Computed values

Task: estimate the r2SCANh result for MgNi2H3 (space group Cmce) (species: H2, floor: H2 0.35).
Answer: mean energy to give off all its H2 0.57 eV per molecule and mass that it can give off as H2 2.09 %

Q: What does DFT-r2SCAN give for CoTiH3 (space group Cmcm, No. 63)?
A: The mean energy to give off all its H2 is 0.54 eV per molecule and the mass that it can give off as H2 is 2.75 %.

Q: What does DFT-r2SCAN give for ScIrH3 (space group Cmcm)?
A: The mean energy to give off all its H2 is 0.68 eV per molecule and the mass that it can give off as H2 is 1.26 %.

Q: What does DFT-r2SCAN give for LiAlH4 (space group Pban) (remark: the crystal is unstable)?
A: The mean energy to give off all its H2 is 0.34 eV per molecule.

Task: estimate the DFT-r2SCAN result for Be2MgH6 (space group P21, No. 4).
Answer: mean energy to give off all its H2 0.45 eV per molecule and mass that it can give off as H2 12.50 %

Task: estimate the DFT-r2SCAN result for K2GeH6 (space group Fm-3m, No. 225) (remark: the crystal is unstable).
Answer: mean energy to give off all its H2 0.05 eV per molecule

Task: estimate the r2SCANh result for Mo2Mg3H18 (space group P-3, No. 147).
Answer: mean energy to give off all its H2 0.34 eV per molecule and mass that it can give off as H2 6.41 %

Q: What does DFT-r2SCAN give for Na2NiH6 (space group Fm-3m)?
A: The mean energy to give off all its H2 is 0.74 eV per molecule and the mass that it can give off as H2 is 5.46 %.